Task: estimate the HSE06 hybrid DFT result for Pt(Pd) in Y3IrPd2Al3 in P31m, trigonal (site fraction 1/6).
Answer: mean density of states in a window of roughly ±0.4 eV centred on EF 0.534 states/eV per atom

Q: What does HSE06 hybrid DFT give for GeNb2SiSb2 in P-4m2, tetragonal?
A: The mean density of states in a window of roughly ±0.4 eV centred on EF is 0.172 states/eV per atom.

Task: estimate the HSE12s result for Co(Ru) (13-fold site) in MoRu3Si2 in P4/mmm, tetragonal (site fraction 1/12).
Answer: mean density of states in a window of roughly ±0.4 eV centred on EF 0.261 states/eV per atom

Task: estimate the r²SCAN+SOC result for neutral V(Sr) in SrPd2In in P6_3/mmc, hexagonal (32 atoms per supercell).
Answer: mean density of states in a window of roughly ±0.4 eV centred on EF 0.419 states/eV per atom

Task: estimate the HSE06 hybrid DFT result for neutral V(Ti) in Mg2TiRh4In in P4/mmm, tetragonal (32 atoms per supercell).
Answer: mean density of states in a window of roughly ±0.4 eV centred on EF 0.309 states/eV per atom

Task: estimate the PBEsol+SOC result for Ti(Co) in Mn2CoGa in F-43m, cubic (25% Ti-doped) (remark: doubtful).
Answer: mean density of states in a window of roughly ±0.4 eV centred on EF 1.034 states/eV per atom, net spin magnetization integrated over the cell 25.85 μ_B, max. atomic spin moment ms 3.113 μ_B and largest orbital moment magnitude on any atom 0.062 μ_B

Task: estimate the rev-vdW-DF2 result for TaTi2Mo5 in P4_2/mmc, tetragonal.
Answer: mean density of states in a window of roughly ±0.4 eV centred on EF 1.019 states/eV per atom

Q: What does HSEsol give for MgPdGa in Pnma, orthorhombic?
A: The mean density of states in a window of roughly ±0.4 eV centred on EF is 0.260 states/eV per atom.

Task: estimate the DFT (PBEsol) result for Hf3ZrMo2Ge4 in Amm2.
Answer: mean density of states in a window of roughly ±0.4 eV centred on EF 0.353 states/eV per atom and E_mix (ref. Hf2MoGe2 and Zr2MoGe2, both P4/mbm) -0.397 meV per atom

Q: What does r2SCAN meta-GGA give for Rh4CuAg4 in Imm2?
A: The mean density of states in a window of roughly ±0.4 eV centred on EF is 1.158 states/eV per atom and the E_mix (ref. Rh4Cu5 and Rh4Ag5, both I4/mmm) is 22.61 meV per atom.

Q: What does r²SCAN+SOC give for a neutral Sc-on-Cu antisite in Sc2PdCu in P4/mmm (32-atom cell)?
A: The mean density of states in a window of roughly ±0.4 eV centred on EF is 0.737 states/eV per atom.

Q: What does HISS give for Ta7Mo in C2/m, monoclinic?
A: The mean density of states in a window of roughly ±0.4 eV centred on EF is 0.883 states/eV per atom.